Calculated properties

formula  system  method  remark  square-wire resistivity at 295 K (5 nm wide) [μΩ cm]  square-wire resistivity at 295 K (10 nm wide) [μΩ cm]  square-wire resistivity at 295 K (20 nm wide) [μΩ cm]
β-brass (ZnCu)  monocrystalline with (111) top facet, current flow along [10-1], zero surface specularity  r²SCAN + a Boltzmann size-effect model  not checked against measurements; its bulk resistivity comes from a calculation that missed its lab check  20.4  11.9  7.69